Q: What does DFT (r2SCAN) give for CaIrSiSn (Cmc2_1, orthorhombic) (at 2 GPa)?
A: The lattice constant a is 4.090 Å, the lattice constant b is 11.53 Å, the lattice constant c is 6.915 Å, the density is 7.720 g/cm³, the mean distance to the nearest neighbour is 2.645 Å and the mean distance from the Si site to its 10 nearest neighbours is 2.916 Å.

Task: estimate the r2SCAN+rVV10 result for Cs3SO4H (P-43m, cubic).
Answer: volume 23 Å³ per atom

Q: What does DFT-PBEsol give for FeCo2Ga (Fm-3m) (at 6 GPa)?
A: The elastic Debye temperature is 506.4 K.

Q: What does MACE-MPA-0 (machine-learned potential) give for Ga3B2SbN3As3 (P31m)?
A: The bulk modulus is 71 GPa.

Q: What does HSE06+D3 give for LuHBrI (P-3m1, trigonal) (P-3m1 order with 25% unlike pairs)?
A: The energy relative to the P-3m1 order with 10% unlike pairs is 0.089 meV/atom.

Task: estimate the DFT-PBEsol result for BaPb2Sc4O9 (R-3m).
Answer: mean electron effective mass 0.36 electron masses

Q: What does rMS-RPBEl give for Mn4SnSe8 (R-3m) (spins ferromagnetic)?
A: The net magnetic moment is 1.1 μB per atom.

Task: estimate the PET-OMat-S (machine-learned potential) result for ordered LaNi2Ga0.5Al1.5 (P-4m2, tetragonal).
Answer: formation energy -0.5 eV per atom

Task: estimate the DFT (r2SCAN) result for Cd2Hf3O8 (C2/m).
Answer: formation energy -3.0 eV per atom

Q: What does DFT (r2SCAN) give for BaZn2Si2O7 (Cmcm, orthorhombic)?
A: The mean electron effective mass is 0.42 electron masses.

Q: What does GAM give for Ru3Pt2Ag (Cm, monoclinic)?
A: The density of states within about 0.2 eV of the Fermi level is 1.201 states/eV per atom.

Q: What does DFT (r2SCAN) give for Cs2PtCl4IBr (I4mm)?
A: The mean electron effective mass is 0.57 electron masses.

Task: estimate the PET-OMat-S (machine-learned potential) result for Y2LuZn6Al6 (Fmmm).
Answer: lowest optical phonon at the zone centre (negative if imaginary) 53.81 cm⁻¹

Task: estimate the EV93 result for RhCo5Ir3 (Imm2, orthorhombic).
Answer: net magnetic moment 0.9 μB per atom

Task: estimate the DFT (r2SCAN) result for ZrTa3 (Fm-3m, cubic).
Answer: theoretical band gap 0.0 eV

Task: estimate the hybrid DFT (HSE06) result for SrSbO3 (C2/m, monoclinic).
Answer: onset of strong absorption (10 per μm) 2.784 eV, reflectance at 589 nm 18.27 %, refractive index at 589 nm 2.493, extinction coefficient at 589 nm 0.000, refractive index at 193 nm 1.953 and extinction coefficient at 193 nm 0.617